BaSnF6 (R-3m), -2% uniaxial strain along [11-20] | DFT-PBEsol | static dielectric constant 10
CsH2N (Cm), +1% biaxial strain in the (100) plane | DFT (r2SCAN) | static dielectric constant 21
Sc3In3GaN7 (R3m) | DFT-PBEsol | static dielectric constant 53
rhombohedral Cl6 In1 Li2 Na1 (#146) | DFT-PBEsol | static dielectric constant 9
hexagonal H6 K2 Ti1 (#189), on the lattice of K2HfH6 | DFT (r2SCAN) | static dielectric constant 13
rhombohedral Cd2 Hf1 O6 Sn1 (#146), +3% biaxial strain in the (0001) plane | DFT (r2SCAN) | static dielectric constant 27
tetragonal Cs1 K1 Se1 (#131) | SG4 | static dielectric constant 8
tetragonal ordered Mg0.5Cd0.5F2 (#109) | DFT (r2SCAN) | static dielectric constant 7